RbCaHgCl₅ (C2/c) was studied in r2SCAN+rVV10, where its minimum mercury–chlorine bond distance d_min equals 2.50 angstrom, its minimum calcium–chlorine bond distance d_min equals 2.63 angstrom and its minimum rubidium–chlorine bond distance d_min equals 3.22 angstrom.
Within r²SCAN, Nb₄Ru₅In (P4/mmm) is found to have a minimum niobium–ruthenium bond distance d_min of 2.68 angstrom and a minimum ruthenium–indium bond distance d_min of 2.84 angstrom.
C₁₆H₁₁MnN₄O₃ (P1̄) was studied in r2SCAN+rVV10, where its minimum manganese–carbon bond distance d_min equals 1.77 angstrom.
Within r²SCAN, La₃PtAu₃ (C2/m) is found to have a minimum platinum–gold bond distance d_min of 2.76 angstrom, an Au–Au nearest-neighbor distance of 2.80 angstrom, a minimum lanthanum–platinum bond distance d_min of 2.97 angstrom and a minimum lanthanum–gold bond distance d_min of 3.10 angstrom.